Task: estimate the HSE06, on the structure from r²SCAN+rVV10, of the electrons alone, at long wavelengths result for BaSr4O5 [R-3m].
Answer: refractive index n (HSE06) 1.875 and HSE06-calculated refractive-index anisotropy Δn 0.008

Q: What does HSE06, on the structure from r²SCAN+U+rVV10, of the electrons alone, at long wavelengths give for copper germanate [P2_1/m]?
A: The refractive index n (HSE06) is 1.876 and the HSE06-calculated refractive-index anisotropy Δn is 0.237.